| Compound | Space group | System | Functional | Remark | Calculated E$_g$ [eV] |
|---|---|---|---|---|---|
| Ta3Nb5Co8 | Cm | - | LDA | - | 0.00 |
| Mg2Sc2Ag3 | R-3m | (0001) surface, 14.2 Å film | HSE12s | - | 0.00 |
| Mg$_4$PdZn$_2$ | - | (0001) thin film, ≈7-Å-thick layer with the outermost Mg substituted by In, indices in the ordered crystal's lattice basis | LDA | - | 0.00 |
| Ta$_5$NbW$_6$ | Immm, orthorhombic | - | HSE06 | - | 0.00 |
| VOF | P41212 | (001) surface, 6.1 Å film | HSE06 | - | 2.24 |
| Nb4VGa3 | I4/mcm | (100) surface, 10.1 Å film | PBEsol | - | 0.00 |
| silicon monoselenide | C2/m, monoclinic | - | r²SCAN | doubtful: so small a gap may close between the k-points | 0.05 |
| Nb$_3$W$_3$Mo$_2$ | Immm, orthorhombic | - | optB88-vdW | - | 0.00 |